Simulation summary

Formula, Symmetry, Case, Method, Remark, Result
F/CoSi₂(110) adlayer system with atomic F on the mixed Co/Si termination, -, supercell area of 1.21 nm², rev-vdW-DF2, the surface itself rearranges, Φ(θ = 9.9 nm⁻²) 6.66 eV; average Bader charge per adsorbate at a coverage of 9.9 nm⁻² -0.83 e; Φ(θ = 13.2 nm⁻²) 6.53 eV; average Bader charge per adsorbate at a coverage of 13.2 nm⁻² -0.83 e
the gas-phase dissociation NbCl4(NHMe)⁺ → NbCl4⁺ + NHMe, -, -, ωB97M-V//ωB97X-D3(BJ), not checked against measurements; the ion is at best metastable, dissociation energy at 0 K 1.61 eV
SrTiO₃ with the perovskite structure, -, "(111) film at +2% biaxial strain, space group Cc, pseudocubic axes a ≤ b ≤ c", r²SCAN+rVV10, "this method missed its lab check; functionals give different space groups; the cell is polar, so this may be a frozen ferroelectric's response; r2SCAN+rVV10 missed a lab check of how strain shifts anatase's soft mode; omits the quantum motion that keeps real SrTiO3 non-polar", wavenumber of the soft transverse optical phonon polarised along a 48 1/cm; frequency of the soft mode polarized along b 49 1/cm; wavenumber of the soft transverse optical phonon polarised along c 48 1/cm; soft-mode fraction of the ionic dielectric constant along a 0.10; ratio of the soft-mode dielectric strength to the ionic permittivity along b 0.22; Δε_soft/ε_ion along c 0.10
ionizing collision of an electron with a free LiBr molecule yielding Li + Br⁺ + 2e, -, -, PBE0-D3(BJ)//ωB97X-D3(BJ), not checked against measurements, thermochemical threshold at 0 K 15.81 eV
first transition state in the aqueous cleavage of the Si-O bond of SiF3-OSiH3 (a cluster model of SiO2) by water (helped by NH4⁺), -, "3 further explicit waters, etchant at 1 mol/L, associative path; at this point: Si-O forms", B3LYP-D4/C-PCM, -, Si(central)–O(leaving) bond length 1.582 Å; abs(ν_imag) 40 1/cm; bond-forming Si–O distance 2.512 Å; bond angle between the attacking and departing groups 78 deg
3C-SiC, F-43m, point defect Co_Si, DD-RSH-CAM, a charge may not be stable; this method missed its lab check on levels, "zero-phonon line for electron capture in charge state +1 1.59 eV; lattice reorganization energy λ (e⁻ capture, initial q = +1) 0.29 eV; mean phonon energy E_ph for capture of an electron by the +1 charge state 81 meV; lower bound on the electron–phonon coupling strength (Huang–Rhys S) for electron capture at defect charge +1 3.6; classical nonradiative multiphonon (NMP) barrier for electron capture in charge state +1 1.45 eV; emission peak energy for radiative electron capture in charge state +1 1.30 eV"
amorphous InGaZnO4, -, "Zn atom (bonded to 4 O; 3.22 Å from the defect) at an O vacancy holding one H (charge -1; as H on metal; the missing O was bonded to 1 In, 1 Ga and 2 Zn; nearest metals Ga at 1.7 Å, Zn at 2.0 Å, Zn at 2.4 Å, In at 3.1 Å and Ga at 3.2 Å)", r²SCAN, "not checked against measurements; a learned potential made the glass; it may ionize in a larger cell; metals trap two of the electrons, and in HSE06 such forms are almost never as stable as charge +1; without the cell's charged background, about 0.2 eV higher per unit of positive charge; with the core hole its sign may differ", Zn 1s XPS binding energy shift (initial-state approximation) referenced to the mean of all Zn sites in the defect-free film 0.23 eV; initial-state Zn 1s core-level shift (CLS) from the same atom's binding energy in the pristine structure 0.01 eV
O interstitial in amorphous Ga-Zn-O (Ga:Zn = 1:2), -, "at a site where it rests at charge 0 as a peroxide ion, with O bonded to Zn at 1.97 Å, Ga at 2.21 Å, Zn at 2.24 Å, and O bonded to Zn at 1.93 Å, Zn at 2.00 Å, Fermi level at the conduction band minimum, against ½O2", HSE, "a learned potential made the glass; not checked against measurements, and a related check on crystals missed; one site in one model; includes a lasting rearrangement of the glass", E_f (q = -2) -1.30 eV
Nb₃Al, Pm-3n, point defect Clᵢ, PBEsol + defect scattering theory, not checked against measurements; the lattice has imaginary phonons in one or more functionals; may not be converged with the cell's size; a host atom left its site as it relaxed; may depend on the cell's size; another form has nearly the same energy, specific residual resistivity (dilute limit) 58.2 μΩ cm per at.%
amorphous Al2O3 between Ru(0001) electrodes, -, O atom (bonded to 3 Al at 1.78 to 1.91 Å; 5.0 Å into the amorphous Al2O3 from the electrode's outer plane) in a stack, r²SCAN ΔSCF, "atoms' shifts narrowly missed their lab check; one small model of the interface; the stack has a lower, rebuilt form; the oxide's binding energies are probably too high", "O 1s binding energy relative to the Fermi level, calibrated to one measured line 531.04 eV"
bare TiN(100), -, "reaction MoCl5 → MoCl4* + Cl* at a full inhibitor layer of butylamine (bound by BuNH2 → C4H10N* + ½ H2; 5.6 per nm²), 1.78 nm² cell, gas at 10 Pa", transition-state theory on optB88-vdW//r²SCAN+rVV10, "not checked against measurements; from a constrained structure, not a true saddle; the adsorbed precursor is ionized, so this holds only at about one per cell; with estimated vibrations", "log10 of the surface reaction rate constant relative to the adsorbed state, k in s⁻¹, T = 400 °C 6.2"
single Mo atom adsorbed at the B step edge (triangular microfacet) of Pt(111), -, -, r²SCAN+rVV10, "this method missed its lab check on barriers; the adatom is metastable, as it's lower once it enters or rearranges the surface; the slab's magnetism may be an artefact", "upper-terrace diffusion barrier (hopping) 0.360 eV; activation energy for adatom hopping along the foot of the step 0.642 eV; E_hop for descent over the step (from the upper edge) 0.645 eV; excess energy of the hop-down transition state over the terrace-hop transition state 0.369 eV; descent saddle-point energy for the exchange mechanism, relative to the upper-edge adsorption site 0.172 eV; step-edge (Ehrlich–Schwoebel) barrier for interlayer exchange, descent saddle minus terrace saddle -0.105 eV"
the gas-phase ion-pair formation e⁻ + GeCl3(NMe2) → GeCl3⁻ + NMe2⁺ + e⁻, -, -, ωB97M-V//ωB97X-D3(BJ), "not checked against measurements; a ground state's spin is unsure; the ion is taken intact, though it has a lower isomer", thermochemical threshold at 0 K 7.99 eV
alpha-quartz SiO₂, P3₂21, "Mg_Si-C_O, charge state 0, total spin 1, approximate point group C1", DD-PBE0 on HSE06 geometries, the ground state is unsure, N↑ − N↓ summed over all C atoms 1.60 electrons; N↑ − N↓ summed over all Mg atoms 0.01 electrons; N↑ − N↓ summed over all O atoms 0.29 electrons; N↑ − N↓ summed over all Si atoms 0.10 electrons
anatase (TiO₂), -, "point defect Mg_Ti, charge -1, spin 1/2, about C2v symmetry, nucleus: Ti with 6 O at 1.84 to 2.07 Å, 2.07 Å from the atom with the most spin, mean of 2 alike", HSE, this charge is never the stable one, net p-electron spin within the atom's projector augmented-wave sphere -0.003 electrons; d-orbital spin population in the atom's PAW sphere -0.022 electrons
Ni interstitial in a-Al₂O₃, -, averaged over the lowest-energy site in each cell, PBEsol on r²SCAN geometries, not checked against measurements; a learned potential made the glass, (+1/0) donor level above the valence band 2.36 eV